DFT results

Task: estimate the rev-vdW-DF2 result for the reaction Ti(NH2)Br4* → Ti(NH2)Br3* + Br* on N/Ti-terminated TiN(100) (remark: this method puts whole depositions too far uphill).
Answer: reaction energy (each species adsorbed separately) -0.88 eV

Q: What does B2GP-PLYP-D3(BJ)//ωB97X-D3(BJ) give for gaseous Sn(NMe2)3 (name: tris(dimethylamido)tin) (remark: not checked against measurements)?
A: The vertical ionization energy is 6.43 eV, the adiabatic ionization energy is 6.23 eV, the vertical electron affinity is 1.47 eV, the adiabatic electron affinity is 2.22 eV and the anion vertical detachment energy is 2.68 eV.